Simulation summary

crystal	case	method	remark	result
reaction Al(N(CH3)2)(C2H5)2* → Al(N(CH3)2)(C2H5)* + C2H5* on Al-terminated Al3Ti(110)	-	harmonic transition-state theory on rev-vdW-DF2	this method missed its lab check on barriers; the saddle is mainly another motion than the bond's breaking	lg(k_fwd/s⁻¹) at 200 °C 9.7; lg(k_fwd/s⁻¹) at 300 °C 10.0; lg(k_fwd/s⁻¹) at 400 °C 10.3; log10 of the reverse rate constant in s⁻¹ at 300 °C, per site at unit coverages 7.7; log₁₀ of the surface reaction probability per collision from the gas phase at 300 °C 0.0
reaction Ru(C6H6)(chd)(g) + 12 O2(g) → Ru(s) + 12 CO2(g) + 7 H2(g)	chd: 1,3-cyclohexadiene	ωB97M(2) with measured sublimation enthalpies	the same calculation in ωB97M-V missed its lab check	ΔH_rxn(298 K) -50.28 eV